DFT results

Calculations on KIrCl2F4 (space group P42/mcm, #132) with r2SCAN yield a conduction-band effective mass parallel to the ab plane of 7.3 m_e.
With r2SCAN, we obtain for Cs2ReO2F4 (space group C2/m, #12) an electron effective mass along [010] of 8.6 m_e.
With r²SCAN+rVV10, we obtain for Tl2H2Se (space group C2/m) an effective electron mass at 13° to the a direction of 0.21 m_e, an electron effective mass along [010] of 0.41 m_e and an electron mass 13° off the ab-plane normal of 0.84 m_e.
Calculations on BiIn2SbO8 (space group Cmmm, #65) with r2SCAN yield an a-axis electron effective mass of 0.16 m_e, an electron effective mass along c of 0.17 m_e and an electron effective mass along [010] of 0.21 m_e.
Calculations on V2OF5 (space group P1, #1) with r²SCAN+U yield an a-axis electron effective mass of 3.7 m_e.
With r²SCAN+rVV10, we obtain for C6H18N4O7S2 (space group P-1, #2) an electron mass 3° off the [011] direction of 5.1 m_e, an electron effective mass at 3° from the normal to the bc plane of 19 m_e and an electron mass 8° off the [01−1] direction of 26 m_e.
Calculations on K2SrTh2Mo6O24 (space group P-1, #2) with r2SCAN yield an effective electron mass at 7° to the a direction of 8.9 m_e and an effective electron mass along a direction 14° from [010] of 28 m_e.
Calculations on CsLiNbCl6 (cesium lithium niobium chloride) (space group P-31c, #163) with r²SCAN+rVV10 yield a conduction-band effective mass parallel to the ab plane of 10 m_e and an electron effective mass along c of 22 m_e.
Calculations on NaYZn2F8 (sodium yttrium zinc fluoride) (space group I422, #97) with r2SCAN yield a conduction-band effective mass parallel to the ab plane of 0.60 m_e and an electron effective mass along c of 0.57 m_e.
With r²SCAN+rVV10, we obtain for LiRuCl6 (lithium ruthenium chloride) (space group C2/m, #12) an electron mass 2° off the [101] direction of 1.7 m_e, an electron effective mass along [010] of 8.3 m_e and an electron mass 3° off the [10−1] direction of 8.7 m_e.
Calculations on Li2Ta4O11 (space group R-3c) with r2SCAN yield a conduction-band effective mass parallel to the ab plane of 1.7 m_e and an electron effective mass along c of 1.1 m_e.
Calculations on FrK3S2 (francium potassium sulfide) (space group Pmc21, #26) with r²SCAN+rVV10 yield an electron effective mass along c of 0.30 m_e, an a-axis electron effective mass of 0.31 m_e and an electron effective mass along [010] of 0.32 m_e.
Calculations on Cu2SiS3 (space group Cmc21) with r2SCAN yield an electron effective mass along c of 0.55 m_e, an a-axis electron effective mass of 0.64 m_e and an electron effective mass along [010] of 0.76 m_e.
With r²SCAN+rVV10, we obtain for Ba3CeCrS6 (barium cerium chromium sulfide) (space group R-3c, #167) a conduction-band effective mass parallel to the ab plane of 2.2 m_e and an electron effective mass along c of 2.3 m_e.
With r2SCAN, we obtain for Lu4Zr3O12 (lutetium zirconium oxide) (space group P-1, #2) an effective electron mass at 34° to the b* axis of 1.3 m_e, an electron effective mass at 42° from the c axis of 1.7 m_e and an effective electron mass at 18° to the a direction of 6.0 m_e.
With r²SCAN+rVV10, we obtain for CsGdMnTe3 (cesium gadolinium manganese telluride) (space group Cmcm, #63) an electron effective mass along c of 2.3 m_e, an a-axis electron effective mass of 2.6 m_e and an electron effective mass along [010] of 22 m_e.